At the PBEsol on r²SCAN+rVV10 geometries level, MgO:Be (rock salt, 4 Be_Mg in 16 f.u.) (one quasi-random cell, (111) film at +1% biaxial strain, space group P1, pseudocubic axes a ≤ b ≤ c) (remark: not checked against measurements; for one orientation of the dopants) shows a mean Born effective charge of Be along a of 1.84 e, a mean Born effective charge of Be along b of 1.86 e, a mean Born effective charge of Be along c of 1.80 e, a mean Born effective charge of Mg along a of 1.98 e, a mean Born effective charge of Mg along b of 1.98 e and a mean Born effective charge of Mg along c of 1.99 e. According to PBEsol on r²SCAN+rVV10 geometries, MgO:Be (rock salt, 4 Be_Mg in 16 f.u.) (one quasi-random cell, (001) film clamped to the lattice of NbN, space group P1, pseudocubic axes a ≤ b) (remark: not checked against measurements; the rock-salt cell is far from its ideal form) has a mean Born effective charge of Be along a of 1.79 e, a mean Born effective charge of Be along b of 1.75 e, a mean Born effective charge of Be along c of 1.88 e, a mean Born effective charge of Mg along a of 1.97 e, a mean Born effective charge of Mg along b of 2.00 e and a mean Born effective charge of Mg along c of 1.93 e.